First-principles data

Crystal  Symmetry  System  Method  Remark  Q (V_Mo mechanism, equilibrium, Mo-rich, from the most stable site) [eV]  Equilibrium activation energy for diffusion by the Mo vacancy mechanism, relative to its most stable site (N-rich limit) [eV]
Mo2N  I41/amd  Au dissolved, chemical potentials bounded by the elemental phases or spontaneous vacancy formation, competing compounds not considered  optB86b-vdW on r2SCAN geometries  the same calculation in r2SCAN missed its lab check; the host's order may not be its lowest; the perfect host can distort, which makes this less sure; may not be converged with the cell's size; this route is in doubt  2.71  2.46